DFT results

r2SCAN+rVV10 predicts that Bi2Te2S [No. 11] has an occupied Te 5p band center relative to the valence band maximum of -1.98 eV, an electron occupation of the 3p subshell per sulfur atom of 4.6 and an occupied S 3p band center relative to the valence band maximum of -2.70 eV.
r2SCAN meta-GGA gives Sc2HfGa [No. 123] a CIELAB lightness L* of 76, an a* value of 2, a b* (CIELAB color) of 4 and a chroma C* of 4.